Simulation summary

| Crystal | Symmetry | Method | Result |
|---|---|---|---|
| Cs2CdF4 | I4/mmm | DFT (r2SCAN) | mean Bader basin volume V_Bader of Cs 34.9 Å^3; mean Bader basin volume V_Bader of Cd 13.8 Å^3; mean Bader basin volume V_Bader of F 15.8 Å^3 |
| NbVO5 | Pnma | DFT (r2SCAN) | mean Bader basin volume V_Bader of Nb 9.0 Å^3; mean Bader basin volume V_Bader of V 7.8 Å^3; mean Bader basin volume V_Bader of O 17.3 Å^3 |
| LaCo2Al | P63/mmc | DFT (r2SCAN) | mean Bader basin volume V_Bader of La 25.8 Å^3; mean Bader basin volume V_Bader of Co 20.7 Å^3; mean Bader basin volume V_Bader of Al 12.0 Å^3 |
| BaAg2MnV2O8 | P-3 | r2SCAN+U | mean Bader basin volume V_Bader of Ag 18.2 Å^3; mean Bader basin volume V_Bader of Ba 24.1 Å^3; mean Bader basin volume V_Bader of Mn 9.3 Å^3; mean Bader basin volume V_Bader of V 7.3 Å^3; mean Bader basin volume V_Bader of O 13.8 Å^3 |
| CaAu2Bi | Fm-3m | DFT (r2SCAN) | mean Bader basin volume V_Bader of Ca 13.2 Å^3; mean Bader basin volume V_Bader of Au 26.7 Å^3; mean Bader basin volume V_Bader of Bi 25.7 Å^3 |
| MgCrSi2O6 | C2/c | r2SCAN+U | mean Bader basin volume V_Bader of Mg 5.0 Å^3; mean Bader basin volume V_Bader of Cr 9.8 Å^3; mean Bader basin volume V_Bader of Si 2.8 Å^3; mean Bader basin volume V_Bader of O 14.3 Å^3 |
| Na4PdU3N8 | C2/m | DFT (r2SCAN) | mean Bader basin volume V_Bader of Na 8.9 Å^3; mean Bader basin volume V_Bader of Pd 18.4 Å^3; mean Bader basin volume V_Bader of U 15.7 Å^3; mean Bader basin volume V_Bader of N 15.9 Å^3 |
| MnPt5 | C2/m | DFT (r2SCAN) | mean Bader basin volume V_Bader of Mn 9.9 Å^3; mean Bader basin volume V_Bader of Pt 16.2 Å^3 |
| Ca2Ni4GaSi3 | P-4m2 | DFT (r2SCAN) | mean Bader basin volume V_Bader of Ca 12.5 Å^3; mean Bader basin volume V_Bader of Ni 15.6 Å^3; mean Bader basin volume V_Bader of Ga 15.2 Å^3; mean Bader basin volume V_Bader of Si 16.7 Å^3 |
| AgNO3 | R-3c | DFT (r2SCAN) | mean Bader basin volume V_Bader of Ag 18.9 Å^3; mean Bader basin volume V_Bader of N 6.0 Å^3; mean Bader basin volume V_Bader of O 13.5 Å^3 |
| TlAgThSe3 | Cmcm | r2SCAN+rVV10 | mean Bader basin volume V_Bader of Tl 30.0 Å^3; mean Bader basin volume V_Bader of Ag 20.3 Å^3; mean Bader basin volume V_Bader of Th 21.7 Å^3; mean Bader basin volume V_Bader of Se 31.6 Å^3 |
| Cr2NiIr | P4/mmm | DFT (r2SCAN) | mean Bader basin volume V_Bader of Cr 10.0 Å^3; mean Bader basin volume V_Bader of Ni 11.8 Å^3; mean Bader basin volume V_Bader of Ir 18.5 Å^3 |
| TaNb2B4 | Immm | DFT (r2SCAN) | mean Bader basin volume V_Bader of Ta 11.5 Å^3; mean Bader basin volume V_Bader of Nb 12.8 Å^3; mean Bader basin volume V_Bader of B 8.9 Å^3 |
| Sc3Te2Se2 | C2/m | r2SCAN+rVV10 | mean Bader basin volume V_Bader of Sc 11.4 Å^3; mean Bader basin volume V_Bader of Te 39.8 Å^3; mean Bader basin volume V_Bader of Se 32.6 Å^3 |
| EuY3 | Imm2 | DFT (r2SCAN) | mean Bader basin volume V_Bader of Eu 29.5 Å^3; mean Bader basin volume V_Bader of Y 36.5 Å^3 |
| Mg3Ru2 | P4132 | DFT (r2SCAN) | mean Bader basin volume V_Bader of Mg 6.6 Å^3; mean Bader basin volume V_Bader of Ru 31.4 Å^3 |
| Sb2TeS2 | R3m | r2SCAN+rVV10 | mean Bader basin volume V_Bader of Sb 22.1 Å^3; mean Bader basin volume V_Bader of Te 36.6 Å^3; mean Bader basin volume V_Bader of S 26.8 Å^3 |
| NaGd(SeO4)2 | P-1 | DFT (r2SCAN) | mean Bader basin volume V_Bader of Na 9.0 Å^3; mean Bader basin volume V_Bader of Gd 14.2 Å^3; mean Bader basin volume V_Bader of Se 8.1 Å^3; mean Bader basin volume V_Bader of O 15.4 Å^3 |
| LiAc2FeO6 | Fm-3m | r2SCAN+U | mean Bader basin volume V_Bader of Li 2.7 Å^3; mean Bader basin volume V_Bader of Fe 6.0 Å^3; mean Bader basin volume V_Bader of Ac 19.4 Å^3; mean Bader basin volume V_Bader of O 11.8 Å^3 |
| Cs4RbAu2H | C2/m | DFT (r2SCAN) | mean Bader basin volume V_Bader of Cs 52.7 Å^3; mean Bader basin volume V_Bader of Rb 48.2 Å^3; mean Bader basin volume V_Bader of Au 57.1 Å^3; mean Bader basin volume V_Bader of H 22.0 Å^3 |
| Lu3SCl7 | P3m1 | r2SCAN+rVV10 | mean Bader basin volume V_Bader of Lu 13.4 Å^3; mean Bader basin volume V_Bader of S 32.3 Å^3; mean Bader basin volume V_Bader of Cl 32.0 Å^3 |
| CaCu3V4O12 | R-3 | r2SCAN+U | mean Bader basin volume V_Bader of Ca 10.6 Å^3; mean Bader basin volume V_Bader of Cu 9.4 Å^3; mean Bader basin volume V_Bader of V 6.7 Å^3; mean Bader basin volume V_Bader of O 10.7 Å^3 |
| Y3Co4Ge4 | I-43m | DFT (r2SCAN) | mean Bader basin volume V_Bader of Y 16.1 Å^3; mean Bader basin volume V_Bader of Co 13.9 Å^3; mean Bader basin volume V_Bader of Ge 21.3 Å^3 |
| MgW2Ir3 | P4/mmm | DFT (r2SCAN) | mean Bader basin volume V_Bader of Mg 5.0 Å^3; mean Bader basin volume V_Bader of W 12.9 Å^3; mean Bader basin volume V_Bader of Ir 19.6 Å^3 |